First-principles data

crystal	space group	system	functional	remark	calculated band gap [eV]	measured
orthorhombic Li2PbGeSe2S2	Fmm2, orthorhombic	-	WC	-	1.62	-
trigonal TaBrCl	P3m1, trigonal	-	HSE06+D3(BJ)	doubtful: the cells may be in different spin or electronic states, so their differences needn't come from the stated change	0.00	-
tetragonal YTi2N3	I4/mmm, tetragonal	cell parameters taken from YZr2N3	HSE06	-	0.00	-
orthorhombic Rb2PdSe2	Immm, orthorhombic	cell parameters taken from Cs2PdSe2	r²SCAN	-	1.04	-
orthorhombic TaV3N4	Cmm2, orthorhombic	-	HSE06	-	0.00	-
tetragonal ZrIr2Zn	P4/mmm, tetragonal	biaxially strained by +0.75% in the (110) plane	HSE12s	-	0.00	-
orthorhombic Y2MnCo2	Immm, orthorhombic	-	HISS	doubtful: it relaxed to a cell whose proportions differ from the given one's by over 8%	0.00	-
zinc-blende BeSe	F-43m	+2.4% biaxial strain in the (111) plane, other dimensions held	evGW0@r2SCAN	-	4.12	unstrained BeSe (F-43m): band gap 4.2 eV